GaCoFeRu [No. 216] | HSE06 | ΔEf: -0.35 eV/atom